DFT results

| crystal | space group | case | theory | remark | result |
|---|---|---|---|---|---|
| ligand exchange reaction [Al(H₂O)₆]³⁺ + C₆H₅O⁻ → [Al(C₆H₅O)(H₂O)₅]²⁺ + H₂O in water | - | ligand, in any protonation state: phenolate | PBE0-D3(BJ)/SMD//B3LYP-D4 with 12 explicit outer waters | the same calculation in ωB97M-V/SMD missed its lab check; the method's mean absolute error on like measurements is 2.2 log units | lg K for complex formation at 25 °C 4.3 |
| gaseous Al(SiH3)2⁻ | - | singlet, anion of: bis(silyl)aluminium | ωB97X-D3(BJ) | - | Al Hirshfeld charge -0.22 e; Hirshfeld charge on each silyl ligand -0.39 e |
| a-InGaZnO₄ obtained at a quenching rate of 270 K ps⁻¹ | - | O atom (bonded to 1 In, 1 Ga and 2 Zn; 2.65 Å from the defect) at an O vacancy (charge 0; the missing O was bonded to 1 Ga and 2 Zn; nearest metals Ga at 1.5 Å, Zn at 1.7 Å, Zn at 1.9 Å, Ga at 2.7 Å and Ga at 2.7 Å) | LAK on r2SCAN geometries | such values missed their lab check; a learned potential made the glass; includes a lasting rearrangement of the glass | ¹⁷O C_Q -2.14 MHz |
| *SiCl₂ → *SiCl + *Cl over Ir(111) | - | - | r2SCAN+rVV10//rev-vdW-DF2 | the same calculation in rev-vdW-DF2 missed its lab check | Ea from the adsorbed reactant 0.22 eV; ETS relative to the gas-phase reactant -3.97 eV |
| amorphous SiO₂ surface model (OH coverage = 4.1 nm⁻²) | - | gain peak (mostly the O-H stretch of hydrogen-bonded OH bonded to Si; the lower in wavenumber of 2 such) in the infrared difference spectrum (after less before, reacting groups only, field normal to the surface, 20 cm-1 line width) of the step O-SiHCl2* + H2O → O-SiHCl(OH)* + HCl (earlier: SiHCl3 binds at O-H and loses Cl as HCl), supercell cross-section 1.5 nm² | r2SCAN+rVV10 | not checked against measurements; one small patch, and a learned potential made the glass; the product may have lower forms | integrated absorption intensity A gained per cell, as for one IR line of equal height 5.5 km/mol |
| hexagonal Zr | P6₃/mmc, No. 194 | dissolved Co | PBEsol on r2SCAN geometries | the same calculation in r2SCAN missed its lab check on differences between solutes; this route is in doubt | equilibrium activation energy for diffusion by the vacancy mechanism, relative to its most stable site 3.12 eV |
| SiCl₄ on clean InAs(110) | - | coverage 0.64 per nm², reacted: split into SiCl3 (on As) and Cl (on In), 1 Si-Cl bond opened | r2SCAN+rVV10 | this method missed its lab check; other products may be lower | energy change on reactive adsorption of the gas-phase molecule (negative if exothermic) -1.22 eV |
| amorphous In-Ga-Zn-O (In:Ga:Zn = 5:1:6) | - | metal atom (of those within 4 Å) whose 1s level changes most at an O vacancy (charge +2) | HSE06 on r2SCAN geometries | such values missed their lab check, which had only other elements; a learned potential made the glass; some sites aren't minima in HSE06; some sites include a lasting rearrangement of the glass | mean abs(C_Q) of ¹¹⁵In over 8 sites where the atom is In 347 MHz; unsigned quadrupolar coupling C_Q of the ¹¹⁵In nucleus, lowest value among 8 sites where the species is In 184 MHz; ¹¹⁵In quadrupole coupling e²qQ/h (C_Q), largest magnitude among 8 sites occupied by In 626 MHz; standard deviation (1σ) of the magnitude of the ¹¹⁵In quadrupolar coupling constant C_Q over 8 In sites 151 MHz; mean magnitude of the ¹¹⁵In quadrupolar coupling constant C_Q over the 4 sites coordinated by 4 O 436 MHz; mean magnitude of the ¹¹⁵In quadrupolar coupling constant C_Q over the 3 sites coordinated by 5 O 256 MHz |
| conversion of Ta(NH₂)F₅* to Ta(HF)(NH)F₄* on N-terminated ε-TaN(101̄1) | - | - | optB88-vdW//rev-vdW-DF2 | the same calculation in rev-vdW-DF2 missed its lab check; a bond is so stretched that an adsorbate may be little more than its pieces; the barrier may be far too high, as the path may not begin at the reactant's lowest pose; only an estimate, as no saddle converged | Ea from the adsorbed reactant 1.32 eV |
| bilayer of MoSSe (Se-Mo-S from the bottom) on MoSSe (S-Mo-Se from the bottom) in AbA CbC stacking | - | registry given bottom first, anions in caps | rev-vdW-DF2 | not checked against measurements | energy of the valence band top measured from the vacuum level above -6.111 eV; CBM vs. vacuum (top surface) -4.760 eV |
| the reaction SiH3OC(CH3)(CHC(CH3)(O))* → SiH2OC(CH3)(CHC(CH3)(O))* + H* on Si-terminated MnP-type RhSi(011) (axes b < a < c) | - | - | harmonic transition-state theory on r2SCAN+rVV10//rev-vdW-DF2 | the same calculation in rev-vdW-DF2 missed its lab check on barriers; a lower, chelated state may have been missed; the saddle is mainly another motion than the bond's breaking | log10(k1/s⁻¹), forward step, T = 200 °C 12.0; log10(k1/s⁻¹), forward step, T = 300 °C 12.1; log10(k1/s⁻¹), forward step, T = 400 °C 12.2 |
| vacancy-compensated antipolar Pbca-Hf₀.₅Zr₀.₅O₂ (6.25 cation% Y, 6.25 cation% Gd, 3.12% of O sites vacant) | - | cell and ions relaxed to zero stress, single Hf₁₄Zr₁₄Y₂Gd₂O₆₂ SQS cell | HSE06 on r2SCAN+rVV10 geometries | not checked against measurements; 4f levels left out | computed VBM–CBM gap (counting any defect levels) 5.3 eV |
| the gas-phase oxidative addition Ru(C6H6) + H2O → RuH(C6H6)(OH) | - | - | transition-state theory with Eckart tunneling on ωB97M-V//ωB97X-D3(BJ) (ωB97X-V for some structures) | this method missed its lab check on rates; needs a change of spin, so may be far slower; may be far slower at low pressure | decadic logarithm of the fraction of reactive collisions for the singlet pathway in the infinite-pressure limit at 100 °C -8.4; decadic logarithm of the fraction of reactive collisions for the singlet pathway in the infinite-pressure limit at 200 °C -7.5; decadic logarithm of the fraction of reactive collisions for the singlet pathway in the infinite-pressure limit at 300 °C -6.9; decadic logarithm of the fraction of reactive collisions for the singlet pathway in the infinite-pressure limit at 400 °C -6.4 |
| OBO on Rh(211) | - | - | RPBE//rev-vdW-DF2 | the same calculation in rev-vdW-DF2 missed its lab check | E_f [H₂O(g)/BH₃(g)/H₂(g) reference] -2.07 eV |
| zincblende GaAs | - | Au-for-Ga substitution, q = -2, defect density 1×10²⁰ cm⁻³, without phonon-carrier scattering | r2SCAN + T-matrix and Boltzmann transport | this method missed its lab check on dopants that give free carriers | average mass-only phonon-defect scattering rate at 0.5 THz 0.040 ns⁻¹; average mass-only phonon-defect scattering rate at 1 THz 1.1 ns⁻¹; average mass-only phonon-defect scattering rate at 1.5 THz 24 ns⁻¹; average mass-only phonon-defect scattering rate at 2 THz 63 ns⁻¹; average mass-only phonon-defect scattering rate at 3 THz 25 ns⁻¹; average mass-only phonon-defect scattering rate at 4 THz 9.1 ns⁻¹ |
| CN/PtSi(011), Si-terminated (axes b < a < c) | - | cell cross-section 1.58 nm^2 | rev-vdW-DF2 | - | WF at 0.6 per nm² 5.58 eV; Δq_Bader per adsorbate (mean, negative for electron gain) at 0.6 nm⁻² -0.84 e; WF at 2.5 per nm² 6.87 eV; Δq_Bader per adsorbate (mean, negative for electron gain) at 2.5 nm⁻² -0.81 e; WF at 5.1 per nm² 8.03 eV; Δq_Bader per adsorbate (mean, negative for electron gain) at 5.1 nm⁻² -0.77 e |
| Si(100)-(2×1) with one OH and one H on each dimer (OH all on the same side of the row) and adsorbed TiI₄ | - | 0.85 intact molecules per nm² | HSE06-D3//r2SCAN+rVV10 | not checked against measurements | E_ads (negative for stable adsorption) -1.13 eV |
| N₂ on the Si-terminated IrSi(011) surface (axes b < a < c) | - | - | r2SCAN+rVV10//rev-vdW-DF2 | the same calculation in rev-vdW-DF2 missed its lab check on binding energies | ΔG of adsorption at 200 °C and a pressure of 10 Pa, harmonic adsorbate model 0.72 eV; ΔG of adsorption at 300 °C and a pressure of 10 Pa, harmonic adsorbate model 0.89 eV; ΔG of adsorption at 400 °C and a pressure of 10 Pa, harmonic adsorbate model 1.06 eV |
| amorphous In-Ga-Zn-O (In:Ga:Zn = 1:1:4) | - | In atom (bonded to 6 O; 3.52 Å from the defect) at an O vacancy holding one H (charge +1; as H on metal; the missing O was bonded to 1 In, 1 Ga and 1 Zn; nearest metals In at 1.8 Å, Zn at 2.5 Å, Ga at 2.6 Å, In at 3.2 Å and Zn at 3.4 Å) | DFT-r2SCAN | such values missed their lab check, which had only other elements; a learned potential made the glass | C_Q (e²qQ/h) of ¹¹⁵In -207 MHz; EFG asymmetry parameter η 0.66 |
| a free-standing (001) film of 6 cation layers cut from polar orthorhombic (Pca21) HfO2 | - | polar axis c, 1×2 cell, with 2 × (OH⁻ added on the positive face and H⁺ added on the negative face), doped with 1 N for O and 1 F for O per 52 Å² cell, dopants in the outermost cation layer at the polarization's positive face | r2SCAN on r2SCAN+rVV10 geometries | not checked against measurements; includes a lasting rearrangement of the host | solution energy (taking up HF and NH3 and giving off H2O) 0.662 eV per N |
| aqueous Si etch reaction in which water assisted by the F⁻ ion splits the Si-Si bond of the model cluster SiH₂(SiH₃)-SiH₃ | - | direct mechanism with no adduct intermediate, 3 additional explicit waters, etchant concentration 1 mol/L | ωB97M-V/C-PCM//B3LYP-D4 | this method missed its lab check; the change with temperature is unreliable; rough, as its top isn't a saddle | log10 of the pseudo-first-order Eyring rate constant per bond in s⁻¹ at 80 °C and 1 mol/L etchant -3.4 |
| 4H-SiC | - | B–C complex (B_{Si}–Cᵢ), 4H polytype, charge 0, spin 1/2, on the hexagonal site of Si, about Cs symmetry, nucleus: C with 4 Si at 1.87 to 1.89 Å, 4.29 Å from the atom with the most spin, mean of 2 alike | DD-PBE0 on HSE06 geometries | - | ¹³C isotropic hyperfine parameter a_iso 11.4 MHz; anisotropic ¹³C HFC A_aniso (A∥ = A_iso + 2A_aniso) 1.24 MHz; local spin population from Voronoi analysis 0.012 electrons |
| amorphous In-Ga-Zn-O (In:Ga:Zn = 5:1:3) | - | In atom (bonded to 5 O; 3.70 Å from the defect) at an O vacancy (charge +2; the missing O was bonded to 3 In; nearest metals In at 2.1 Å, In at 2.4 Å, In at 2.5 Å, Ga at 3.1 Å and Zn at 3.5 Å) | DFT-r2SCAN | not checked against measurements; a learned potential made the glass; without the cell's charged background, about 0.2 eV higher per unit of positive charge; with the core hole its sign may differ | initial-state chemical shift of the In 1s binding energy from its mean in the defect-free film -0.04 eV; In 1s binding energy shift without final-state effects, relative to the same atom in the absence of the defect 0.09 eV |
| cubic Ca₃Ni₄Ga₄ | I4̄3m, No. 217 | DFT-r2SCAN optimised crystal structure | r2SCAN + spin-orbit coupling | - | specific Sharvin conductance, (001) plane 0.300 ×10¹⁵ S/m²; specific Sharvin conductance, (110) plane 0.322 ×10¹⁵ S/m²; specific Sharvin conductance, (111) plane 0.336 ×10¹⁵ S/m² |